Computed values

| Formula | Symmetry | Theory | Total magnetic moment per atom [μB per atom] |
|---|---|---|---|
| tetragonal scheelite BiVO4 | I41/a, no. 88 | r²SCAN+rVV10 | 0.00 |